DFT results

With DFT-r2SCAN, we obtain for a Zn atom (bonded to 4 O; 3.11 Å from the defect) at an O vacancy holding one H (charge +1; as H on metal; the missing O was bonded to 1 In, 1 Ga and 2 Zn; nearest metals Zn at 2.1 Å, Ga at 2.1 Å, In at 2.1 Å, Zn at 2.3 Å and Zn at 3.3 Å) in amorphous form of InGaZnO4 (remark: such values missed their lab check; a learned potential made the glass) a ⁶⁷Zn quadrupole coupling constant (C_Q) of -14.1 MHz and an electric-field-gradient (EFG) asymmetry η of 0.34.